According to r2SCAN, Y6As3P2Se in C2/m has a theoretical E_gap of 0.00 eV.
According to HSE06, Cm2SCl4 in C2/c has a theoretical E_gap of 4.69 eV.
According to HSE06, TiV7O12 in P1 has a theoretical E_gap of 1.07 eV.
At the HSE06 level, Ba3BiRh2O9 in P-3m1 shows a theoretical E_gap of 0.25 eV.
According to r²SCAN+U, Rb3BiNp2O9 in P-3m1 has a theoretical E_gap of 1.89 eV.
At the HSE06 level, MnTa2O6 in Pbcn shows a theoretical E_gap of 4.14 eV.
At the HSE06 level, LaPr2N3 in Immm (remark: 4f levels left out) shows a theoretical E_gap of 0.67 eV.
According to r2SCAN, CsCa2Cr2H11 in I4/mmm has a theoretical E_gap of 2.87 eV.
According to HSE06, Ag2Ni3Cl8 in C2/m has a theoretical E_gap of 3.55 eV.
According to HSE06, Ag3Cu2F7 in I4/mmm has a theoretical E_gap of 2.18 eV.
At the r2SCAN level, bixbyite aluminum(III) oxide in Ia-3 shows a theoretical E_gap of 6.31 eV. When Al2O3 (α, R-3c) is measured, the band gap is 8.8 eV (direct).
According to r²SCAN+rVV10, needle-like SrHfSe3 in Pnma has a theoretical E_gap of 0.51 eV.